DFT results

With GGA-PBE, we obtain for the (110) surface of zinc-blende CdSe in F-43m (13.2 Å film) a valence band maximum below the vacuum level of 5.70 eV. As measured, CdSe (wurtzite, P63mc) has an ionisation energy of 6.62 eV ((110) face, photothreshold).
Calculations on a sheet of Zr3Cl4F2 with PBEsol+SOC yield a valence band maximum below the vacuum level of 4.03 eV.
Calculations on a (10-10) slab of HgSe in P3221 (12.4 Å thick film) with SCAN yield a valence band maximum below the vacuum level of 6.01 eV. When HgSe (F-43m) is measured, the ionisation energy is 5.8 eV (photoelectric threshold).
With r2SCAN+rVV10, we obtain for a 2D sheet of SnO in Pmn21 (3 monolayers) a valence band maximum below the vacuum level of 5.31 eV. In the lab, SnO (P4/nmm) shows an ionisation energy of 4.65 eV (film, p-type, measured in air, photoelectron spectroscopy in air).
Calculations on a 2D sheet of BiSbSe2Te in R3m (1-layer slab) with PBEsol+D3 yield a valence band maximum below the vacuum level of 5.42 eV.
With PBEsol+D3, we obtain for a 2D sheet of ordered InTe0.5Se0.5 in Cm (1-layer slab) (remark: doubtful) a valence band maximum below the vacuum level of 5.62 eV.
With r²SCAN, we obtain for a (0001) slab of alpha-quartz SiO2 (9.1 Å thick film) a valence band maximum below the vacuum level of 8.73 eV. In experiments on SiO2 (amorphous), the ionisation energy is 9.4 eV.
Calculations on a (100) slab of PbSnS2 in C2/m (8.2 Å thick film) with GGA-PBE yield a valence band maximum below the vacuum level of 4.60 eV.
With r2SCAN+rVV10, we obtain for a (110) slab of rutile HfO2 in P42/mnm (13.8 Å thick film) a valence band maximum below the vacuum level of 7.67 eV.
With r2SCAN+rVV10, we obtain for a sheet of ZrSe3 in P21/m (2 layers) a valence band maximum below the vacuum level of 5.43 eV.
Calculations on a (100) slab of Cs2S3 in Cmc21 (15.1 Å thick film) with r²SCAN yield a valence band maximum below the vacuum level of 4.28 eV.
With DFT-LDA, we obtain for a 2D sheet of ZrSSe in P3m1 (5 monolayers) (remark: doubtful) a valence band maximum below the vacuum level of 5.93 eV.
Calculations on the (110) surface of pyrite-type ZnSe2 in Pa-3 (8.8 Å film) with GGA-PBEsol yield a valence band maximum below the vacuum level of 5.18 eV.
With SCAN, we obtain for a (100) slab of Ge2Si in I-4m2 (slab thickness 8.0 Å, H-passivated) a valence band maximum below the vacuum level of 4.74 eV.
With PBE+D3, we obtain for the (11-20) surface of Al2PAs in R3m (4.0 Å film) a valence band maximum below the vacuum level of 5.67 eV.
With r²SCAN, we obtain for a (11-20) slab of ordered In0.25Ga0.25Al0.5P in R3m (9.8 Å thick film) a valence band maximum below the vacuum level of 5.73 eV.
With HSE, we obtain for a (0001) slab of trigonal Te (6.0 Å thick film) a valence band maximum below the vacuum level of 5.61 eV. When Te (P3121) is measured, the ionisation energy is 4.9 eV (photoemission threshold).
Calculations on a (010) slab of scotlandite (PbSO3) (5.3 Å thick film) with HSE06@PBE yield a valence band maximum below the vacuum level of 6.93 eV.
Calculations on a (001) film of CdO (about 12 Å thick, with Sr for the outermost Cd) with HSE yield a valence band maximum below the vacuum level of 3.78 eV.
With GGA-PBEsol, we obtain for the (010) surface of In2Ga2AlP5 in Cm (6.0 Å film) a valence band maximum below the vacuum level of 5.39 eV.
Calculations on a (11-20)-cut slab of ordered GaAs0.5Sb0.5 (~8 Å thick ({110} of the parent cubic lattice), outermost As replaced by P) with HSEsol yield a valence band maximum below the vacuum level of 5.21 eV.
With r²SCAN, we obtain for a (110) slab of rock-salt PbTe (9.3 Å thick film) a valence band maximum below the vacuum level of 4.98 eV. Measurements on PbTe (Fm-3m) find an ionisation energy of 5 eV (photoemission threshold).
Calculations on a 2D sheet of Al2Ga4Se3S3 with HSEsol (remark: doubtful) yield a valence band maximum below the vacuum level of 6.58 eV.
Calculations on the (100) surface of orthorhombic MgGeN2 in Pna21 (8.2 Å film) with DFT-LDA yield a valence band maximum below the vacuum level of 4.95 eV.
Calculations on a (001)-cut slab of AgCl (thickness of about 11 Å, with substitution of the outermost Ag by K) with r2SCAN+rVV10 yield a valence band maximum below the vacuum level of 3.14 eV.
Calculations on a (110) slab of YPbPSe in P4/mmm (11.8 Å thick film) with GGA-PBE yield a valence band maximum below the vacuum level of 3.44 eV.
With optB86b-vdW, we obtain for a 2D sheet of NaGeI3 in P21/m (2 monolayers) a valence band maximum below the vacuum level of 6.04 eV.
Calculations on a 2D sheet of MoSSe in Pm (1-layer slab) with DFT-LDA (remark: doubtful) yield a valence band maximum below the vacuum level of 6.23 eV.
With GGA-PBE, we obtain for the (11-20) surface of In2PAs in P3m1 (4.3 Å film) a valence band maximum below the vacuum level of 5.43 eV.
With GGA-PBEsol, we obtain for the (100) surface of Ga2AlAs2Sb in I-4m2 (8.4 Å film) a valence band maximum below the vacuum level of 4.81 eV.
Calculations on a (11-20) slab of Ga2NP in P3m1 (3.5 Å thick film) with GGA-PBE yield a valence band maximum below the vacuum level of 5.47 eV.
With DFT-LDA, we obtain for a sheet of GaTe (under +2.4% of biaxial strain in its plane) a valence band maximum below the vacuum level of 5.30 eV.